DFT results

HSE06 gives Na₂SVO₄F₃ [P1̄, #2] a calculated E_LUMO − E_HOMO of 3.325 eV and a largest atomic spin magnetic moment of 1.641 μ_B.

LDA gives the Se_Sn defect in rock-salt tin telluride (site fraction 1/16) a calculated E_LUMO − E_HOMO of 0.000 eV.

B3PW91 gives the Sb_S defect (3-fold site) in aluminum sulfide [I4₁md, #109] (site fraction 1/24) a calculated E_LUMO − E_HOMO of 1.583 eV, a total spin moment per cell of 1 μ_B and a largest atomic spin magnetic moment of 0.450 μ_B.

r²SCAN gives Ti substituting for Bi (site 2 of 2) in monoclinic BaBiO3 [C2/m] (1 in 6) a calculated E_LUMO − E_HOMO of 0.000 eV.

HSE06 gives Sr₂CuF₆ [Cmce, #64] a calculated E_LUMO − E_HOMO of 5.527 eV and a largest atomic spin magnetic moment of 0.822 μ_B.

HSE06 gives the neutral Inᵢ defect in In₃N₂P [P1, #1] (cell size N_atoms = 24) a calculated E_LUMO − E_HOMO of 0.000 eV.

r²SCAN+rVV10 predicts that the Nb_Ti defect in titanium disulfide [I4₁/amd, #141] (site fraction 1/8) has a calculated E_LUMO − E_HOMO of 0.000 eV.

r²SCAN+D4 predicts that the Ga_Cd defect in ordered Cd₀.₂₅Hg₀.₇₅S₀.₂₅Te₀.₇₅ [Pmm2, #25] (site fraction 1/4) has a calculated E_LUMO − E_HOMO of 0.000 eV.

HSE06 predicts that the Sn_P defect (next to 1 Al and 3 In) in In₃Al₂NP₄ [Cm, #8] (site fraction 1/12) has a calculated E_LUMO − E_HOMO of 0.000 eV.

AK13 predicts that the Pd_In defect in indium niobate [P2/c, #13] (site fraction 1/4) has a calculated E_LUMO − E_HOMO of 0.338 eV.

SCAN+rVV10 predicts that a neutral As-on-Sb antisite (next to 4 In) in InAlAsSb [P3m1] (32-atom cell) has a calculated E_LUMO − E_HOMO of 0.000 eV.

PBEsol predicts that the neutral V_Mg defect (next to 1 Se and 3 Te) in ordered Mg₀.₄Zn₀.₆Se₀.₈Te₀.₂ [R3m, #160] (cell size N_atoms = 40) has a calculated E_LUMO − E_HOMO of 0.000 eV.

r²SCAN gives the neutral V_Ge defect (site 1 of 3) in ordered Si₀.₅Ge₀.₅ [P6₃mc, #186] (cell size N_atoms = 36) (remark: doubtful: the moment doesn't fit the electron count, so bands are partly filled on this k-mesh) a calculated E_LUMO − E_HOMO of 0.000 eV.

HSE06 gives the neutral V_Bi defect (site 2 of 2) in bismuth selenide [P1̄, #2] (cell size N_atoms = 30) a calculated E_LUMO − E_HOMO of 0.000 eV.

HSE06 predicts that the Sn_As defect (site 6 of 6) in ordered Ga₀.₅Al₁.₅BAs₃ [P3m1, #156] (site fraction 1/18) has a calculated E_LUMO − E_HOMO of 0.000 eV.

r²SCAN gives N substituting for O in Eu2OI2 [Ibam] (1 in 6) a calculated E_LUMO − E_HOMO of 0.000 eV.

LC-ωPBE gives a neutral Y vacancy in Y2HfO5 [C2/c] (32-atom cell) a calculated E_LUMO − E_HOMO of 7.486 eV, a total spin moment per cell of 3 μ_B and a largest atomic spin magnetic moment of 0.869 μ_B.

LDA predicts that Pd substituting for Mo in 2H-MoS2 [P63/mmc] (1 in 18) has a calculated E_LUMO − E_HOMO of 0.024 eV.

PBE0 gives S substituting for Br in HfCl2Br2 [P2/c] (1 in 12) a calculated E_LUMO − E_HOMO of 2.686 eV, a total spin moment per cell of 1 μ_B and a largest atomic spin magnetic moment of 0.616 μ_B.

LDA gives the I_Se defect (site 1 of 2) in Cu₃PS₂Se₂ [Pmn2₁, #31] (site fraction 1/8) a calculated E_LUMO − E_HOMO of 0.000 eV.

HSE06 predicts that Ge₈SnSe₇ [P1, #1] (small pair separation) has a calculated E_LUMO − E_HOMO of 0.000 eV.

PBEsol predicts that Pb substituting for Sn in RbSnBi [P63mc] (1 in 8) has a calculated E_LUMO − E_HOMO of 0.158 eV.

WC gives Li substituting for Mg (site 1 of 2) in Mg2Cd3ZnTe6 [Cm] (16.7% Li) a calculated E_LUMO − E_HOMO of 0.000 eV.

mBEEF predicts that the neutral Liᵢ defect in Zn₂Ti₃O₈ [C2/m, #12] (cell size N_atoms = 26) has a calculated E_LUMO − E_HOMO of 0.000 eV.